DFT results

We ran DFT-PBE on RuNiCu2 (Cm) (-2% biaxial strain in the (100) plane) and found that its lattice constant a is 9.519 Å, its lattice constant b is 2.485 Å, its lattice constant c is 4.491 Å, its density is 9.943 g/cm³, its mean distance to the nearest neighbour is 2.485 Å and its shortest distance from Ni to its first shell of neighbours is 2.485 Å.

We ran DFT-PBE on Hf3ZrO8 (P-4m2) and found that its lattice constant a is 3.607 Å, its lattice constant c is 10.47 Å, its density is 9.197 g/cm³ and its mean distance to the nearest neighbour is 2.079 Å.

When ZrTiSi4 (Amm2) (-0.5% biaxial strain in the (001) plane) is calculated with DFT-PBE, the lattice constant a is 3.611 Å, the lattice constant b is 3.604 Å, the lattice constant c is 14.29 Å, the density is 4.490 g/cm³, the mean distance to the nearest neighbour is 2.534 Å and the shortest distance from Ti to its first shell of neighbours is 2.610 Å.

When LuV4P2 (P42/mnm) is calculated with DFT-PBE, the lattice constant a is 7.864 Å and the lattice constant c is 3.341 Å.

We ran DFT-PBEsol on Zr4VC5 (R-3m) (-1.5% biaxial strain in the (0001) plane) and found that its lattice constant a is 3.189 Å, its lattice constant c is 39.74 Å, its density is 6.775 g/cm³, its mean distance to the nearest neighbour is 2.255 Å, its shortest distance from V to its first shell of neighbours is 2.156 Å and its longest distance from V to its first shell of neighbours is 2.156 Å.

We ran DFT-PBEsol on Mo2NbCN2 (Pm) and found that its lattice constant a is 5.058 Å, its lattice constant b is 2.853 Å, its lattice constant c is 5.176 Å, its density is 8.259 g/cm³, its mean distance to the nearest neighbour is 2.028 Å and its β of the conventional cell is 119.0 °.

We ran DFT-r2SCAN on Hf2TiMoSi4 (Pm) (-1% biaxial strain in the (001) plane) and found that its lattice constant a is 5.024 Å, its lattice constant b is 3.678 Å, its lattice constant c is 6.709 Å, its density is 8.213 g/cm³, its mean distance to the nearest neighbour is 2.491 Å and its shortest distance from Mo to its first shell of neighbours is 2.600 Å.

We ran DFT-PBE on GeSiO4 (P2/c) (-1% biaxial strain in the (001) plane) and found that its lattice constant a is 4.210 Å, its lattice constant b is 5.196 Å, its lattice constant c is 4.702 Å, its density is 5.321 g/cm³, its mean distance to the nearest neighbour is 1.799 Å and its shortest distance from Ge to its first shell of neighbours is 1.886 Å.